First-principles data

Within r²SCAN, an In atom (bonded to 6 O; 3.65 Å from the defect) at an O vacancy (charge +2; the missing O was bonded to 1 In, 1 Ga and 1 Zn; nearest metals Zn at 2.3 Å, In at 2.6 Å, Ga at 2.7 Å, Zn at 3.2 Å and In at 3.4 Å) in amorphous InGaZnO4 (remark: not checked against measurements; a learned potential made the glass; without the cell's charged background, about 0.2 eV higher per unit of positive charge; with the core hole its sign may differ) is found to have an initial-state In 1s binding energy relative to the average for indium in the defect-free film of -0.35 eV and a ΔE_B(In 1s, initial state) with respect to the same site in the defect-free cell of -0.10 eV.